Calculated properties

monoclinic HfO₂, space group P21/c, with La on 9.38% and V on 9.38% of cation sites, stress-free, one quasi-random Hf26La3V3O64 cell
functional: r2SCAN+rVV10
average QTAIM atomic charge of La: 2.14 e
average QTAIM atomic charge of Hf: 2.72 e
average QTAIM atomic charge of V: 2.36 e
average QTAIM atomic charge of O: -1.32 e

ordinary near-interface As–As bond in Al₂O₃/GaAs(001) (As-terminated substrate), 1.0 Å into the GaAs from interface 1, the upper As-terminated (001) face of GaAs against Al2O3, total charge 0, reaction: As-As + NH3 → As-NH2 + H-As
functional: r²SCAN
remark: one path at one site in one model; not checked against measurements
forward energy barrier: 1.96 eV

amorphous indium zinc oxide with an atomic In:Zn ratio of 1:5, O atom (bonded to 1 In and 4 Zn; to 4 Zn without the defect; 3.46 Å from the defect) at interstitial H (charge +1; as a hydroxyl; nearest metals Zn at 2.3 Å, Zn at 2.3 Å, Zn at 2.6 Å, Zn at 2.6 Å and Zn at 2.7 Å)
functional: r²SCAN
remark: not checked against measurements; a learned potential made the glass; without the cell's charged background, about 0.2 eV higher per unit of positive charge; with the core hole its sign may differ
initial-state contribution to the O 1s binding energy shift from the average over O atoms in the defect-free film: 0.32 eV
O 1s binding energy shift without final-state effects, relative to the same atom in the absence of the defect: -0.02 eV

cubic InAs (F-43m), In-site vanadium, neutral, 2 unpaired electrons
functional: PBEsol (partly with r2SCAN force constants) + T-matrix
remark: not checked against measurements; leaves out scattering by the defect's spin or reorientation; the host's gap nearly or wholly closes in this functional
lowest phonon resonance frequency (sharp or broad resonance) in the scattering phase shifts: 1.8 THz

Zn/Hf co-substituted Al₀.₆₇Sc₀.₃₃N in the layered hexagonal phase, kept flat, with cation-site fractions of 4.17% and 4.17%, respectively, stress-free, one quasi-random Al28Sc16Hf2Zn2N48 cell
functional: PBEsol
remark: the same calculation in HSE06 missed its lab check
theoretical E_g (counting any defect levels): 1.42 eV

the reaction Ru(CH2CHCHCH2)(PhEt)* → Ru(CH2CHCHCH2)* + PhEt* on Ru(10-15) precovered with 5.9 NH per nm², 1.69 nm² cell, PhEt: ethylbenzene
functional: rev-vdW-DF2
remark: this method missed its lab check on clean surfaces' barriers; the barrier may be far too high, as the path may not begin at the reactant's lowest pose; the layer rearranges into a higher form than its reference, and a lower one may exist; the search may have missed a lower arrangement of the layer; the clean surface's value is doubtful
TS energy shift, covered minus clean surface, gas-referenced: 2.49 eV

bare monoclinic HfO2(-111), surface O atom (bonded to 3 Hf, and to Sn of the adsorbate; 0.4 Å below the adsorbate-free surface's top heavy atom) beside intact adsorbed Sn(NMe2)4, coverage 0.76 per nm²
functional: r2SCAN+rVV10
d_min(O–Hf): 2.15 Å
distance from O to its farthest bonded Hf neighbor: 2.34 Å
O–Sn bond length to the adsorbate: 2.41 Å

a single Ru adatom on Cu(100) with Co in a quarter of its top layer
functional: PBEsol
remark: not checked against measurements; a lower route may have been missed; the added element's arrangement is assumed
exchange diffusion barrier with a surface atom: 0.597 eV

the gas-phase abstraction Nb(CH3)3Cl2 + CH3 → Nb(CH2)(CH3)2Cl2 + CH4
functional: ωB97X-D3(BJ)
distance between the C and H atoms of the reacting bond in the first reactant: 1.10 Å
Mayer bond index for the C-H bond that reacts in the first reactant: 0.92
Hirshfeld stockholder charge of the first reactant's niobium atom: 0.79 e
partial charge on the reacting carbon atom of the first reactant (Hirshfeld): -0.28 e

hexagonal La₂O₃, La-site Sb (Sb_La), charge -1, spin 1/2, about Cs symmetry, nucleus: O with 1 Sb at 2.16 Å and 3 La at 2.34 to 2.48 Å, 2.16 Å from the atom with the most spin, mean of 2 alike
functional: HSE06
remark: this charge is never the stable one
p-orbital spin population in the atom's PAW sphere: 0.060 electrons

amorphous In-Ga-Zn oxide (In:Ga:Zn = 3:2:1), O atom (neighbours Zn at 1.95 Å (which has 5 O), In at 2.02 Å (5 O), In at 2.34 Å (6 O); 1.89 Å from the defect) at an O vacancy (charge +2; the missing O was bonded to 3 In and 1 Ga; nearest metals In at 2.1 Å, In at 2.5 Å, In at 2.5 Å, Ga at 2.8 Å and Ga at 3.7 Å), 1 eV broadening, energy scale calibrated to ZnO's measured peak
functional: r2SCAN with a full core hole
remark: not checked against measurements; a learned potential made the glass
oxygen K-edge photoabsorption cross section at peak 1 of 4: 0.88 Mb
σ_peak (O K-edge, 2nd of 4 peaks): 0.53 Mb
photoabsorption cross-section σ at the 3rd of 4 O K-edge peaks: 0.57 Mb
O K-edge absorption cross section at the 4th of 4 peaks: 0.42 Mb

(111)-oriented germanium in which every top surface atom carries one H atom, etch step (*Ge)Si(OH)3 + HF(g) + H2O(g) → *GeH + H2O(g) + SiF(OH)3(g) (HF breaking the last Si-Ge back bond, with H2O as the proton's relay), 1.25 nm² cell
functional: rev-vdW-DF2//r2SCAN+rVV10
remark: not checked against measurements
pre-reaction coadsorption energy of the two molecules (negative values indicate binding): -1.05 eV
ΔE_rxn with reactants and products at infinite separation: -0.96 eV
energy change on forming the adsorbed products from the separated reactants: -1.59 eV
total desorption energy of the two gaseous products: 0.62 eV